Calculated properties

According to DFT-PBEsol, a 2D sheet of InGaSe2 has a mean 2D Young's modulus of 58.80 N/m. At the HSE03 level, Bi2FeAlO6 [C2/m] (remark: doubtful: the k-mesh, or the interpolation on it, may be too coarse) shows a maximum spin magnetic moment on a single atom of 1.877 μ_B. According to SevenNet-l3i5 (machine-learned potential), VMo2Si6 [Fmmm] has a G_Hill of 84.79 GPa and a Young's modulus E in the Hill approximation of 223.0 GPa. At the PBE+U level, Gd2EuPd9As6 [C2/m] shows a lattice constant a of 16.90 angstrom, a lattice parameter b of 4.088 angstrom, a c lattice constant of 10.20 angstrom and an angle β between the conventional lattice vectors a and c of 108.4 °. At the GW (G₀W₀@PBE) level, AlBN2 [P-6m2] (P = 1.5 GPa) shows a calculated E_g of 3.4 eV. According to DFT-PBEsol, GeSi3O8 [C2] (-2.25% (001) biaxial strain) has a maximum first-shell bond length around oxygen of 1.743 angstrom. At the DFT-PBE level, L12 PdFe3 (spin-restricted) (remark: doubtful) shows an energy difference E − E(FM start) of 359.6 meV per Fe atom. According to GFN1-xTB (tight binding), Sn5Ge7Si4 [P3m1] has a mean atomic volume of 26 Å³/atom. At the WC level, SnGe3Se4 [C2/m] shows a calculated E_g of 0.0 eV. According to HSE06@PBE, PbSO3 [P21/m] has a calculated E_g of 4.4 eV. According to DFT-PBE, PdNiBi2 [P-3m1] has a lattice constant a of 4.251 angstrom, a c lattice constant of 5.521 angstrom, a ρ of 11.21 g/cm3 and an average nearest-neighbor distance ⟨d_NN⟩ of 2.763 angstrom. At the MACE-MPA-0 (machine-learned potential) level, AlGaF6 [R-3] (ε_biax = +2.25% in the (0001) plane, all other strains zero) shows a strain energy of 1.840 meV/atom and an avg. in-plane stress (+ = tension) of 1.053 GPa. At the GW (G₀W₀@PBEsol) level, LaYGa2O6 [P4/mmm] shows a calculated E_g of 4.4 eV. According to DFT-PBE, Ta2As3P [Cm] (+2% uniaxial strain parallel to [001]) has a strain energy of 5.104 meV/atom and a uniaxial normal stress (compression negative) of 4.571 GPa. At the DFT-PBE level, PdCuSn2 [P-3m1] (remark: doubtful: it includes the strain energy of another functional's geometry) shows a heat of formation of -0.2 eV atom⁻¹. At the DFT (r2SCAN) level, Ga2NP [P3m1] (in the Al2NP lattice) shows a calculated E_g of 0.0 eV.